r2SCAN+rVV10 run on MgSc2TaS6 (No. 22) finished: density = 3.99 g/cm³, energy above competing phases = 72 meV/atom, cohesive energy = 5.45 eV/atom, states at Fermi level = 0.15 per eV per atom
r2SCAN+rVV10 run on Sc2VTe5 (No. 166) finished: density = 5.54 g/cm³, energy above competing phases = 133 meV/atom, cohesive energy = 4.21 eV/atom, states at Fermi level = 0.30 per eV per atom
r2SCAN+U run on Li6Mn4TeF12 (I-43m) finished: density = 2.88 g/cm³, energy above competing phases = 75 meV/atom
revTPSS run on W4Tc (No. 87) finished: bulk modulus = 329 GPa
r²SCAN run on Cu6In (No. 148) finished: computed band gap = 0.0 eV
r²SCAN run on Hf3TiN5 (No. 63) finished: density = 10.43 g/cm³, energy above competing phases = 133 meV/atom, cohesive energy = 7.06 eV/atom, states at Fermi level = 0.17 per eV per atom
r²SCAN run on TiVFe2Ru4 (No. 123) finished: volume = 14 Å³/atom
PBEsol run on BaOsO3 (No. 194) finished: volume = 13 Å³/atom
r2SCAN+rVV10 run on CuSe (copper(II) selenide) (No. 186), no spin finished: computed band gap = 0.0 eV
r²SCAN run on SrCa2BiN3 (Cmmm) finished: net magnetic moment = 0.0 μB/atom
r2SCAN+U run on Fe2CrO6 (No. 160) finished: shear modulus = 38 GPa, Young's modulus = 102 GPa
r²SCAN run on V2SiO4 (No. 74) finished: net magnetic moment = 0.0 μB/atom